First-principles data

formula; system; theory; remark; migration barrier of the pair of substitutional Cl and a vacancy on Rh sites (along [-101]) [eV]; migration barrier of the pair of substitutional Cl and a vacancy on Rh sites (along [1-21]) [eV]
diffusion of Cl in the plane of the coincidence interface of Rh(111) with Si-terminated 3C-SiC(111); near-coincidence 4:3 cell, rotated through 30°, SiC layer under 0.7% and 0.7% in-plane strain; r²SCAN; "this method missed its lab check; an idealized interface"; 2.53; 2.53